First-principles data

AgCu2AsTe4 (space group I-42m), (001) plane strained biaxially by +1.6%, remaining dimensions unchanged / PBEsol (remark: without LO-TO splitting) / highest zone-center phonon: 183 cm⁻¹
InSbO4 (space group I-4) / revTPSS / theoretical smallest direct gap: 2.746 eV
NbWGe2Si2 (space group P4mm) / PET-OMAD-S (machine-learned potential) / shear modulus (Hill average): 126.0 GPa / Young's modulus (Hill average): 303.9 GPa / elastic constant C11: 291.2 GPa / elastic constant C12: 123.4 GPa / elastic constant C13: 90.12 GPa / elastic constant C33: 362.1 GPa
Zr3CuAu2Ga3Sn3 (space group P-1), -2% biaxial strain in the (010) plane / HSE06 / theoretical band gap: 0.00 eV
LaHfNi (space group P4/nmm) / PBEsol (remark: without LO-TO splitting) / highest zone-center phonon: 181 cm⁻¹
TiCrMo (space group Imma) / r²SCAN / volume: 15.0 Å³ per atom
W2Ti (space group Cmmm) / PET-OMat-S (machine-learned potential) / volume: 16.1 Å³ per atom
YNbO4 (space group P2/c), uniaxially strained by +1.2% along [100] / HSE06 / lowest optical phonon at the zone centre (negative if imaginary): 139.9 cm⁻¹